4H-SiC, Be_Si-P_Si, 4H polytype, charge 0, spin 1/2, on the hexagonal site of Si and the quasi-cubic site of Si, about C1 symmetry, nucleus: C with 3 Si at 1.86 Å, with the most spin by r2SCAN on HSE06 geometries → spin density integrated over the atom's Voronoi cell 0.544 electrons
HfO2 [Pca21], C on O's site next to Mg on Hf's site, charge +1, spin 1/2, on the O site with 3 Hf at a mean 2.10 Å, about C1 symmetry, nucleus: Hf with 7 O at 2.10 to 2.29 Å, 2.99 Å from the atom with the most spin by DD-PBE0 on HSE06 geometries (remark: the electron may be partly the host's own) → spin density integrated over the atom's Voronoi cell 0.011 electrons
GaN, Mn_Ga-V_N, charge +3, spin 2, about Cs symmetry, nucleus: Ga with 4 N at 1.92 to 1.99 Å, 3.13 Å from the atom with the most spin, mean of 2 alike by r2SCAN on HSE06 geometries → spin density integrated over the atom's Voronoi cell 0.003 electrons
beta-Si3N4 [P63/m], Si_N-Ti_Si, charge +2, spin 3/2, on the N site with 3 Si at a mean 1.74 Å, about Cs symmetry, nucleus: Si with 3 N at 1.73 to 1.76 Å, 2.56 Å from the atom with the most spin, mean of 2 alike by DD-PBE0 on HSE06 geometries (remark: the ground state is unsure) → spin density integrated over the atom's Voronoi cell 0.171 electrons
Si, Se_Si-Se_Si, charge +1, spin 1/2, about D3d symmetry, nucleus: Si with 4 Si at 2.35 to 2.37 Å, 3.74 Å from the atom with the most spin, mean of 12 alike by HSE06 hybrid DFT (remark: probably depends on the cell's size; sensitive to the k-mesh) → spin density integrated over the atom's Voronoi cell 0.008 electrons, atomic s spin population ρs (PAW sphere) 0.001 electrons, l = 1 component of the spin population in the atom's PAW sphere 0.001 electrons
hexagonal La2O3 [P-3m1], Si_La-Y_La, charge 0, spin 1/2, about Cs symmetry, nucleus: La with 7 O at 2.39 to 2.88 Å, 3.69 Å from the atom with the most spin, mean of 2 alike by DD-PBE0 on HSE06 geometries (remark: this charge is never the stable one) → spin density integrated over the atom's Voronoi cell 0.117 electrons
rutile SnO2 [P42/mnm], Ga on Sn's site next to a vacancy of O, charge +2, spin 1/2, about Cs symmetry, nucleus: Sn with 6 O at 2.04 to 2.10 Å, 4.85 Å from the atom with the most spin, mean of 2 alike by HSE06 hybrid DFT → spin density integrated over the atom's Voronoi cell 0.000 electrons
baddeleyite (ZrO2), La_Zr-V_O, charge 0, spin 1/2, on the O site with 3 Zr at a mean 2.09 Å, about C1 symmetry, nucleus: Zr with 6 O at 2.07 to 2.17 Å, 3.6 Å from the atom with the most spin by PBEsol on HSE06 geometries → spin density integrated over the atom's Voronoi cell 0.233 electrons
HfZrO4 [Pc], Ta on Hf's site next to Y on Hf's site, polar orthorhombic phase, Hf and Zr in alternate (001) planes, charge +1, spin 1/2, about C1 symmetry, nucleus: Y with 7 O at 2.15 to 2.42 Å, part of the defect, 4.64 Å from the atom with the most spin by DD-PBE0 on HSE06 geometries (remark: a lower, rearranged state exists) → spin density integrated over the atom's Voronoi cell 0.004 electrons